Computed values

r2SCAN predicts that Cs<sub>2</sub>BaCl<sub>4</sub> (space group I4/mmm, tetragonal) has a lowest zone-centre optic mode frequency (negative when imaginary) of -38.11 cm⁻¹, an average electronic part of the relative permittivity of 2.287, a long-wavelength index of refraction (isotropic average) of 1.512 and a birefringence (n<sub>e</sub> − n<sub>o</sub>) of 0.022.

PBEsol gives BaRuAs (space group P4/nmm, tetragonal) a lowest zone-centre optic mode frequency (negative when imaginary) of 64.78 cm⁻¹, an e-ph resistivity at 300 K (I ∥ ab) of 60.03 μΩ cm, a phonon-limited electrical resistivity ρ<sub>c</sub> at 300 K of 56.81 μΩ cm, an electron-phonon coupling strength λ of 0.267 and an electron mean free path λ (300 K) of 5.216 nm.

HSE06 gives RbMgBi (space group P4/nmm, tetragonal) ((110) plane strained biaxially by -0.75%) a lowest zone-centre optic mode frequency (negative when imaginary) of 52.27 cm⁻¹.

r2SCAN gives Cu<sub>2</sub>InAlS<sub>3</sub>Se (space group P1, triclinic) a lowest zone-centre optic mode frequency (negative when imaginary) of 68.81 cm⁻¹.

PBEsol gives Zr4Mo (space group C2/m) a lowest zone-centre optic mode frequency (negative when imaginary) of 85.52 cm⁻¹, an electron-phonon coupling strength λ of 1.123 and an electron mean free path λ (300 K) of 1.839 nm.

HSE06 predicts that cesium tetrachlorozincate (space group I4/mmm, tetragonal) has a lowest zone-centre optic mode frequency (negative when imaginary) of -70.92 cm⁻¹.

PBEsol predicts that Pd<sub>2</sub>RhAl (space group P4/mmm, tetragonal) has a lowest zone-centre optic mode frequency (negative when imaginary) of 129.2 cm⁻¹.

MACE-MPA-0 (machine-learned potential) predicts that YScAl<sub>4</sub> (space group F-43m, cubic) has a lowest zone-centre optic mode frequency (negative when imaginary) of 145.1 cm⁻¹.